Calculated properties

TaGaOBr$_2$Cl$_2$ (P1, #1) by DFT-LDA (remark: doubtful: it includes the strain energy of another functional's geometry) => energy of mixing from TaGaOCl4 and TaGaOBr4 in the C2 structure 5.028 meV/atom